{"compound": "Nb₄TaCN₄", "space_group": "P6̄m2, No. 187", "method": "DFT-PBEsol", "resistivity ρ at 300 K [μΩ cm]": 21.1}
{"compound": "Ta₃Mo₅", "space_group": "C2, No. 5", "method": "DFT-PBEsol", "resistivity ρ at 300 K [μΩ cm]": 5.7}
{"compound": "BaSi (barium monosilicide)", "space_group": "Pnma, No. 62", "method": "DFT-PBEsol", "remark": "doubtful", "resistivity ρ at 300 K [μΩ cm]": 67.4}
{"compound": "VPdS₂", "space_group": "P6̄m2, No. 187", "method": "DFT-PBEsol", "resistivity ρ at 300 K [μΩ cm]": 35.7}